Computed values

HfSiO4 [I41/amd], B on Si's site next to La on Hf's site, charge 0, Cs symmetry by r²SCAN → mean distance from B to 2 O neighbours (for the defect's B) 1.375 Å, net spin moment 0 μB